First-principles data

crystal; space group; method; magnetization M [μ_B/atom]
Ruddlesden-Popper Ca₃Ti₂O₇; -; r2SCAN; 0.00
Y2MgNiCd; Cmcm; r2SCAN; 0.00
Mg2PoSe; I-42d; r2SCAN+rVV10; 0.00
MgPt2Au; P2/m; r2SCAN; 0.00
orthorhombic Pd₄SbP; Cmc2₁, No. 36; r2SCAN; 0.00
tetragonal Ca₂MnIrSi₂; P-4m2, No. 115; r2SCAN; 0.47
pyrite-type NiAs₂; -; r2SCAN; 0.00
BiRhTe; P21/c; r2SCAN+rVV10; 0.00
rhombohedral Li₂Ba₂LaP₂; R-3m, No. 166; r2SCAN; 0.17
rhombohedral UZrB₂₄; R-3m, No. 166; r2SCAN; 0.00
purple plague (AuAl2); Fm-3m; PBE; 0.00
cubic Hf(SeO₃)₂; Pa-3, No. 205; r2SCAN; 0.00
tetragonal LaPd₂Si₂; I4/mmm, No. 139; r2SCAN; 0.00
trigonal KCoS₂; P-3m1, No. 164; r2SCAN+rVV10; 0.00
CaY2CF4; R3m; r2SCAN; 0.00
orthorhombic PdPtSi; Pnma, No. 62; r2SCAN; 0.00
trigonal ScZr₂W₆; P-3m1, No. 164; r2SCAN; 0.00
trirutile Bi₂MgO₆; -; r2SCAN; 0.00
tetragonal ZrCuSiP; P4/nmm, No. 129; r2SCAN; 0.00
orthorhombic K₂Li₅Pt₁₀; Amm2, No. 38; PBE; 0.00
tetragonal LaNi₂Si₂; P4/nmm, No. 129; r2SCAN+rVV10; 0.00
trigonal Sc₂O₂Se; P-3m1, No. 164; r2SCAN+rVV10; 0.00
tetragonal CdI; I4/mmm, No. 139; r2SCAN+rVV10; 0.00
half-Heusler MgPtSb; F-43m; r2SCAN+rVV10; 0.00